| Formula | Space group | System | Functional | Result |
|---|---|---|---|---|
| Li2GeS3 | Imm2 | - | BLYP | lowest optical phonon at the zone centre (negative if imaginary) 101.2 cm⁻¹ |
| 211 MAX phase Ta2AlC | - | under biaxial strain of -2.4% in the (10-10) plane | PET-OMAD-S (machine-learned potential) | energy relative to the unstrained cell 20.43 meV/atom; mean in-plane stress, positive in tension -9.849 GPa |